Computed values

[r2SCAN meta-GGA] Pd2VSn (I4/mmm): net moment = 0.0 μB/atom
[DFT (PBE)] AgBi3Te3S2 (No. 11): net moment = 0.0 μB/atom
[HSE06+D3] Hf2PTe2 (R-3m): net moment = 0.0 μB/atom
[r2SCAN meta-GGA] Au2MnAl (Fm-3m): net moment = 1.0 μB/atom; vs experimental value: saturation moment per atom = 0.775 μB
[r²SCAN+rVV10] Ba2Ag2PdS4 (No. 12): net moment = 0.0 μB/atom
[r2SCAN meta-GGA] NiZnGe (No. 216): net moment = 0.0 μB/atom
[r²SCAN+D4] alpha-PtO2 (P-3m1): net moment = 0.0 μB/atom
[r2SCAN meta-GGA] InF (No. 129): net moment = 0.0 μB/atom
[HSE06 hybrid DFT] NaMgBO3 (No. 15): net moment = 0.0 μB/atom
[r2SCAN meta-GGA] NbIBr2Cl (No. 2): net moment = 0.0 μB/atom
[r2SCAN meta-GGA] MnSiB (Fdd2): net moment = 0.0 μB/atom
[r2SCAN meta-GGA] ZnInNTe (Pna21): net moment = 0.0 μB/atom
[r²SCAN+rVV10] tetragonal YOCl (P4/nmm): net moment = 0.0 μB/atom
[HSE06+D3] CaBiO2Cl (Cmcm): net moment = 0.0 μB/atom
[r²SCAN+D4] Si2ClF7 (R3m): net moment = 0.0 μB/atom
[rev-vdW-DF2] RbGaBr3 (No. 225): net moment = 0.0 μB/atom
[r²SCAN+rVV10] TaRhSn (No. 189): net moment = 0.0 μB/atom
[DFT (PBE)] WNi3P2 (No. 11): net moment = 0.0 μB/atom
[DFT (PBE)] PdO2 (No. 60): net moment = 0.0 μB/atom
[r²SCAN+rVV10] Cs2HgGeTe4 (No. 121): net moment = 0.0 μB/atom
[r²SCAN+U] MnCrTiO4 (No. 76): net moment = 0.4 μB/atom
[r²SCAN+D4] C5H8N2Cl2 (No. 63): net moment = 0.0 μB/atom
[r²SCAN+rVV10] Rb2SiBrF5 (No. 129): net moment = 0.0 μB/atom
[r2SCAN meta-GGA] CsTlCu2Se2 (No. 99): net moment = 0.0 μB/atom
[r2SCAN meta-GGA] Li3Tl (No. 221): net moment = 0.0 μB/atom
[r2SCAN meta-GGA] BaPdF4 (No. 140): net moment = 0.0 μB/atom
[HSE06 hybrid DFT] Sr3Ga2P4 (No. 15): net moment = 0.0 μB/atom
[r2SCAN meta-GGA] LiIr2B (P63/mmc): net moment = 0.0 μB/atom
[r2SCAN meta-GGA] K2Na2BeP2 (No. 166): net moment = 0.0 μB/atom
[r2SCAN meta-GGA] Na2BeH4 (No. 164): net moment = 0.0 μB/atom
[DFT (PBE)] lacunar spinel GaNb4Se8: net moment = 0.0 μB/atom
[r2SCAN meta-GGA] CuPdTeSe3 (No. 7): net moment = 0.0 μB/atom